When Rb$_{3}$SrLa$_{3}$Se$_{7}$ in #160 is calculated with r2SCAN+rVV10 (remark: the crystal is unstable), the energy cost of selenium loss to the elemental solid is 3.66 eV per Se atom.
When CuInP$_{2}$Se$_{6}$ in #163 is calculated with r2SCAN+rVV10 (remark: the crystal is unstable), the energy cost of selenium loss to the elemental solid is 0.09 eV per Se atom.
We ran r2SCAN meta-GGA on NaScSe$_{2}$ in #65 (remark: the crystal is unstable) and found that its energy cost of selenium loss to the elemental solid is 3.33 eV per Se atom.
When BaCa$_{3}$Se$_{4}$ in #187 is calculated with r2SCAN meta-GGA (remark: the crystal is unstable), the energy cost of selenium loss to the elemental solid is 4.45 eV per Se atom.